Calculated properties

S at the Σ27 (115)[1-10] symmetric tilt grain boundary in fcc Cu, taking the place of copper atoms, 1.0 solute atoms per square nanometre
functional: r²SCAN
remark: may depend on the cell's size
min. S-Cu interatomic distance, d_min: 2.42 Å
net atomic charge of the S solute from Bader analysis: -0.75 e
dilation normal to the GB plane relative to the clean GB: 0.02 Å